* GeSc$_{2}$Se$_{2}$Te$_{2}$, 2D form: rev-vdW-DF2 a-axis length 3.914 Å, mean nearest-neighbor separation 2.757 Å, thickness d from the bottommost to the topmost atom 10.56 Å, distance from scandium to the closest atom in its first coordination shell 2.792 Å, maximum distance from Sc to its first-shell neighbors 2.846 Å
* Ti3VSi8 (C222): CHGNet 0.3.0 (machine-learned potential) mean atomic volume 13.8 A^3/atom
* BaSrPb2O6 (P4/mmm): LDA mean atomic volume 14.8 A^3/atom
* PtCoRu2Si8 (R3m): PBE mean atomic volume 14.8 A^3/atom
* PbSiGe$_{2}$ (R3m): PET-OMAD-S (machine-learned potential) mean atomic volume 26.1 A^3/atom
* WMo2N3 (C2/m), -2.4% uniaxial strain along [001]: SevenNet-0 (machine-learned potential) mean atomic volume 10.2 A^3/atom
* alumina (R3m): PET-MAD-S 1.6+D3(BJ) (machine-learned potential) lowest Γ-point phonon frequency excluding acoustic modes (imaginary reported as negative) 233.2 cm⁻¹
* indium monosulfide (C2/m), -0.5% isotropic strain within the (001) plane: PBE+D3(BJ) lowest Γ-point phonon frequency excluding acoustic modes (imaginary reported as negative) 54.68 cm⁻¹
* PtPdZr$_{2}$GeSi (Pmm2): PBE hole conductivity effective mass (directional harmonic mean) 0.488 m₀
* MgH2O2, sheet: PBEsol hole conductivity effective mass (directional harmonic mean) 1.094 m₀
* Sb$_{4}$S$_{3}$Se$_{3}$, 2D form, in-plane ε$_{xx}$ = ε$_{yy}$ = +1%: PBEsol calculated E$_{g}$ 0.91 eV
* zirconium trisulfide (P2$_{1}$/m), +2% isotropic strain within the (001) plane: GFN1-xTB (tight binding) (remark: doubtful: it relaxed to a cell whose proportions differ from the given one's by over 8%) mean atomic volume 19.3 A^3/atom
* CuY$_{2}$NaS$_{4}$ (Cmcm): PBE calculated E$_{g}$ 0.91 eV
* VTaTi$_{2}$Si$_{4}$ (Pmmm), [100] axis strained uniaxially by +2.4%: PET-OMat-S (machine-learned potential) elastic strain energy 3.585 meV/atom, σ$_{uniaxial}$ (tensile > 0) 3.254 GPa
* HfZr2O6 (C2): PBE CBM effective mass 0.64 m₀
* Ge$_{3}$Si (P$\bar{4}$m2): r²SCAN mean atomic volume 22.2 A^3/atom